First-principles data

* Pt3Ba2O8 [No. 166]: DFT-PBE magnetic moment 0.00 μB/atom
* TaK2CsS4 [No. 36]: DFT-HSE06 calculated band gap 3.63 eV